DFT-LDA predicts that Y-substituted wurtzite Al₀.₆₇Sc₀.₃₃N (4.17% cation-site substitution) (0 GPa, Al₃₀Sc₁₆Y₂N₄₈ quasirandom supercell, single configuration) (remark: the same calculation in r2SCAN+rVV10 missed its lab check) has an electromechanical coupling factor kt² of 28.4 %.
DD-RSH-CAM gives the Nb_La defect in hexagonal La₂O₃ a nearest-neighbor Nb-O distance (charge state +2) of 1.87 angstrom, a displacement of Nb from the lattice site in charge state +2 of 0.41 angstrom, a nearest-neighbor Nb-O distance (charge state +1) of 1.94 angstrom, a displacement of Nb from the lattice site in charge state +1 of 0.44 angstrom, a nearest-neighbor Nb-O distance (charge state -1) of 1.94 angstrom and a displacement of Nb from the lattice site in charge state -1 of 0.89 angstrom.
r2SCAN ΔSCF on r2SCAN+rVV10 geometries predicts that a C atom (in C8H11O2Si; bonded to 2 C and Si) of the adsorbed product of the step O-H* + SiPh(OMe)3 → O-SiPh(OMe)2* + MeOH on SiO₂(101) (α-cristobalite, single SiOH: 4.9 nm⁻²) (0.61 nm⁻² coverage) (remark: its lab check passed, but had no case like this; the product may have lower forms) has a C 1s core-electron binding energy (CEBE) from the adsorbate-free substrate's vacuum level on a scale anchored to one measured line of 289.90 eV.
rev-vdW-DF2//r2SCAN+rVV10 predicts that the reaction Mo(PhEt)2 → Mo(PhEt)* + PhEt* (Mo(PhEt)2 = bis(ethylbenzene)molybdenum) at a full inhibitor layer of pyridine (bound by pyridine → C5H4N* + ½ H2; 4.5 per nm²), less one molecule per cell, on bare TiN(100) slab (A = 1.78 nm² per cell) (remark: not checked against measurements; a structure isn't fully relaxed; from a constrained structure, not a true saddle) has a ΔETS (vs. separated reactants) of 4.81 eV and a shift of the transition-state energy by the inhibitor, inhibited less uninhibited surface, each at its best site of 4.61 eV.
GGA-PBEsol gives an individual Ir adatom at the Ru(0001) B-step with triangular microfacets (remark: the same calculation in r2SCAN+rVV10 missed its lab check on metal adatoms) an adatom binding energy at the foot of the step, relative to the free atom (negative if bound) of -7.710 eV.
unimolecular rate theory on ωB97M(2)//PBE0-D3(BJ) gives gaseous Al(N(CH3)2)2Cl (10 Pa in a N₂ background of 100 Pa) (remark: the same calculation in ωB97M-V missed its lab check on main-group rates) a decadic logarithm of the overall unimolecular decomposition rate by single-step reactions, in s⁻¹, at 100 °C of -12.0, a decadic logarithm of the overall unimolecular decomposition rate by single-step reactions, in s⁻¹, at 200 °C of -6.6, a decadic logarithm of the overall unimolecular decomposition rate by single-step reactions, in s⁻¹, at 300 °C of -3.1, a decadic logarithm of the overall unimolecular decomposition rate by single-step reactions, in s⁻¹, at 400 °C of -0.6 and a temperature at which the total single-step unimolecular decomposition rate constant reaches 0.01 s⁻¹ of 340 °C.
r²SCAN predicts that the (Hᵢ + Hᵢ) complex in zinc-blende ZnS (most stable geometry for each charge state) (remark: not checked against measurements) has a relaxation volume in charge state 0 of 6.9 Å3, a minimum dE_f/dε over defect orientations for biaxial tensile strain in the (001) plane, charge state 0 of -35 meV/%, a biaxial strain coefficient of the defect formation energy ((001) plane, tensile positive), highest value over all orientations, charge state 0 of -23 meV/%, a minimum ∂E_form/∂ε over orientations, uniaxial tension along [110] with lateral relaxation, charge state 0 of -18 meV/% and a strain derivative of the defect formation energy for uniaxial stress along [110] (tensile strain positive), charge state 0, maximum over defect orientations of -12 meV/%.
LAK on r2SCAN geometries gives an In atom (bonded to 5 O at 2.07 to 2.54 Å) in amorphous mixed oxide of indium, gallium and zinc in the atomic proportions 3:1:2 (defect-free quenched configuration #2) (remark: such values missed their lab check, which had only other elements; a learned potential made the glass) a QCC C_Q for In-115 of 197 MHz.
ωB97X-D3(BJ) gives the gas-phase abstraction Mo(PhEt)2 + OH → Mo(cyclo[C(CHCH3)CHCHCHCHCH])(PhEt) + H2O (PhEt: ethylbenzene) a Δ‡S at 298 K and 1 bar (doublet PES, referenced to separated reactants) of -138.5 J/(mol K) and a ΔZPE‡ (doublet, relative to separated reactants) of -2.0 kJ mol⁻¹.
ωB97M-V//ωB97X-D3(BJ) gives the gas-phase bond fission of CHF₂Br yielding CF₂Br + H (remark: not checked against measurements) a bond dissociation energy (BDE) at 0 K of 4.27 eV.
a collision-limit estimate on ωB97M(2)//PBE0-D3(BJ) predicts that the gas-phase reaction IrCp(CO)(N2) → IrCp(N2) + CO (remark: not checked against measurements) has an upper bound on log10(k∞/s⁻¹) at 200 °C of -12.6, an upper bound on log10(k∞/s⁻¹) at 300 °C of -7.2 and an upper bound on log10(k∞/s⁻¹) at 400 °C of -3.4.
r2SCAN with a full core hole gives an O atom (neighbours Ga at 1.88 Å (which has 4 O), In at 2.13 Å (5 O), In at 2.20 Å (5 O), In at 2.59 Å (4 O); 2.74 Å from the defect) at an O vacancy (charge 0; the missing O was bonded to 2 In and 1 Zn; nearest metals In at 2.0 Å, Zn at 2.1 Å, In at 2.6 Å, In at 2.7 Å and Ga at 3.4 Å) in amorphous In-Ga-Zn oxide (In:Ga:Zn = 3:1:1) (1 eV broadening, energy scale calibrated to ZnO's measured peak) (remark: not checked against measurements; a learned potential made the glass; it may ionize in a larger cell) a σ_peak (O K-edge absorption, 1st of 2 peaks) of 1.08 Mb and an O K-edge XAS peak cross-section (peak 2 of 2) of 0.67 Mb.